Q: What does DFT-PBEsol give for mercury zinc telluride (HgZn2Te3) (space group No. 20)?
A: The lowest optical phonon at the zone centre (negative if imaginary) is 25.61 cm⁻¹, the mean lattice thermal conductivity at 300 K is 2.476 W/(m K) and the mean lattice thermal conductivity at 300 K with a single isotope of each element is 2.497 W/(m K).

Q: What does DFT-r2SCAN give for HfPt5 intermetallic (space group No. 65)?
A: The lowest optical phonon at the zone centre (negative if imaginary) is 90.94 cm⁻¹.